Simulation summary

- monoclinic GeRu2O5 in P2_1: r²SCAN max. atomic moment 1.07 μ_B, saturation magnetic polarisation J_s 0.04 T, absolute DOS spin polarization at E_F 18 %, energy of the lowest non-ferromagnetic order relative to the ferromagnetic state -80 meV per magnetic atom
- (311)-oriented cubic LaMgCu4 surface in F-43m: r²SCAN surface energy 1.16 J/m²
- orthorhombic Cu2Se3 in Cmc2_1: HSE06+D3 D_calc 6.25 g/cm3
- VO2(M1) in P21/c: r²SCAN+U max. atomic moment 0.82 μ_B, saturation magnetic polarisation J_s 0.39 T, energy of the lowest non-ferromagnetic order relative to the ferromagnetic state 17.5 meV per magnetic atom